DFT results

At the PET-OMAD-S (machine-learned potential) level, CaYPS (R3m, #160) shows a volume per atom of 22.5 A^3/atom. At the PBEsol on HSE06 bands + spin-orbit coupling level, YGaO2S (P4mm) shows an isotropically averaged electron mobility μ_e at 300 K of 218.0 cm²/Vs, a basal-plane electron mobility at 300 K of 186.1 cm²/Vs and a c-axis electron mobility at 300 K of 281.9 cm²/Vs. According to r2SCAN, Cs3RbAu2AsP (Pm, #6) (cell parameters taken from Cs3KAu2AsP) has an avg. NN distance r_NN of 3.025 Å and a Rb-site bond length averaged over the 15 nearest neighbours of 3.948 Å. According to r2SCAN, CuNb2O6 (P-1, #2) (remark: not the ground state; doubtful) has an average electron effective mass of 2.30 m0. At the LDA level, BiY3Se6 (Pm, #6) (remark: doubtful) shows a harmonic average of the effective mass of holes over crystal directions of 1.106 m0. At the r2SCAN level, Cd2Mg2HgZnS6 (Cm, #8) shows an average electron effective mass of 0.21 m0. According to HSE06, SrIrZn2 (R3m, #160) has a Debye temperature Θ_D from the average sound velocity of 206.9 K. At the PBEsol level, AuNiIn (F-43m, #216) (cell parameters taken from AuAgIn) shows an electronic DOS in a window of about ±0.2 eV centered on the Fermi energy of 0.796 states/eV per atom, a ⟨v_F⟩ of 5.360 10⁵ m/s and a maximum site-projected spin moment of 0.000 μB. According to BEEF-vdW, AgInSe (Cmcm) has an electronic DOS in a window of about ±0.2 eV centered on the Fermi energy of 0.245 states/eV per atom. At the PBEsol level, GaAl2PAs2 (P3m1, #156) shows a minimum optical phonon frequency ω_min at the Γ point (imaginary modes negative) of 60.91 cm^-1, an isotropic average of the lattice thermal conductivity tensor at 300 K of 30.46 W m-1 K-1, a lattice contribution to the thermal conductivity normal to the c axis at 300 K of 34.56 W m-1 K-1, a κ_ph ∥ c at 300 K of 22.26 W m-1 K-1 and a mean phonon thermal conductivity κ_ph at 300 K, excluding phonon-isotope scattering of 30.78 W m-1 K-1. At the r2SCAN level, Ba5Se4Te (I4/m, #87) shows a harmonic average of the effective mass of holes over crystal directions of 0.519 m0. According to MS0, ThOF2 (Pmmn, #59) has a formation energy per atom of -3.98 eV per atom. Measurements on ThOF2 (phase not stated) find a formation enthalpy of -1665.2 kJ/mol (298 K). According to rVV10, Hf3Ti2SSe9 (P3m1, #156) has an electronic DOS in a window of about ±0.4 eV centered on the Fermi energy of 0.258 states/eV per atom, a Voigt–Reuss–Hill shear modulus of 23.04 GPa, an E_VRH of 57.08 GPa, an elastic constant C11 of 110.9 GPa, an elastic constant C12 of 24.81 GPa and an elastic constant C13 of 13.12 GPa. According to PBEsol, IrAl4 (R-3m, #166) (remark: without LO-TO splitting) has a highest optical phonon frequency at Γ of 358 cm^-1. At the PBEsol level, InAl2P3 (Imm2, #44) (external pressure of 1 GPa) (remark: without LO-TO splitting) shows a highest optical phonon frequency at Γ of 446 cm^-1. According to LDA, CuAg (Fd-3m) (remark: doubtful) has an electronic DOS in a window of about ±0.2 eV centered on the Fermi energy of 0.297 states/eV per atom.